First-principles data

According to rev-vdW-DF2, the reaction SiH(CH3)3* → SiH(CH3)2* + CH3* on Ru(0001) precovered with 9.8 O per nm² (1.02 nm² cell) (remark: this method missed its lab check on clean surfaces' barriers; the barrier may be too high, as the path starts above the reactants' lowest state; the layer rearranges into a higher form than its reference, and a lower one may exist; DFT didn't follow the whole path; the clean surface's value is doubtful) has an energy of the transition state less that on the clean surface, both relative to the gas of -0.13 eV.